{"compound": "Dy2Te5O13", "space_group": "P-1", "method": "HSE", "remark": "4f levels left out", "calculated bandgap energy [eV]": 4.18}